Computed values

The initial uptake of MoO2Cl2 after the inhibitor butanethiol (100 Pa; a full layer wherever it stays) on Si(100)-(2×1), with one OH and one H on each dimer, and every OH on the same side of the row versus amorphous HfO2 with 6.7 OH per nm² (precursor at 10 Pa) was studied in transition-state theory on HSE06-D3(BJ)//r2SCAN+rVV10 (no better than guessing on published processes) (remark: r2SCAN+rVV10 missed its lab check on sticking probabilities; first steps on ideal surfaces, not a film's selectivity; one patch of a glass that a learned potential made; the limits are for a further step that takes 1 s or no time; this approach missed its lab check on selectivity), where its lower limit of log10 of the uptake rate on hydroxylated Si over that on HfO2 (250 °C) equals -2.2, its lower limit of log10 of the uptake rate on hydroxylated Si over that on HfO2 (400 °C) equals -2.8, its upper limit of log10 of the uptake rate on hydroxylated Si over that on HfO2 (250 °C) equals 0.5 and its upper limit of log10 of the uptake rate on hydroxylated Si over that on HfO2 (400 °C) equals 0.3.